Calculated properties

1. Ca4Al6O12S (I-43m): r²SCAN magnetic moment per atom 0.00 Bohr magnetons per atom
2. Ag8Hg3Ge4OsTe8S8 (C2): HSE calculated VBM–CBM gap 0.00 eV
3. CoNb₃Se₈ (cobalt niobium selenide) (P2/m): r2SCAN+rVV10 formation energy per atom -0.76 eV atom⁻¹
4. BaNb₂O₆ (barium niobium oxide) (Pmma): r2SCAN+rVV10 magnetic moment per atom 0.00 Bohr magnetons per atom
5. CsDyZnSe₃ (cesium dysprosium zinc selenide) (Cmcm): the study of doping limits (r2SCAN+rVV10, against HSE06's band edges) CBM energy minus n-type Fermi-level pinning energy 0.53 eV, lowest Fermi level attainable by p-type doping, referenced to the VBM -0.21 eV, lower of the two doping limits, each measured into the gap from its band edge -0.21 eV
6. LiSb₂Te₄ (R3̄m): r2SCAN+rVV10 formation energy per atom -0.32 eV atom⁻¹
7. BaAl₂O₄ (barium aluminum oxide) (P2₁2₁2₁): r²SCAN density ρ 4.07 g/cm^3, E_hull (compound itself excluded from the hull) -22 meV/atom, E_coh 6.27 eV atom⁻¹; vs measured: BaAl2O4 (P63): density = 3.99 g/cm³
8. Zr₃MoN₆ (zirconium molybdenum nitride) (Cmc2₁), neutral vacant N site (Va_N), nitrogen-rich environment: r²SCAN formation energy 2.47 eV
9. Nb3GaSi (Pmc21): r²SCAN magnetic moment per atom 0.00 Bohr magnetons per atom
10. ReBe₁₆Sn₁₅As₃₂ (rhenium beryllium tin arsenide) (P4̄): r2SCANh (remark: the magnetic order is undecided) magnetic moment per atom 0.02 Bohr magnetons per atom
11. Mg₂STe (I4̄2d), (102) slab: r²SCAN ionization potential (IP) 6.01 eV
12. Ti2MoGe2 (P4/mbm), (201) surface: r²SCAN work function Φ 4.52 eV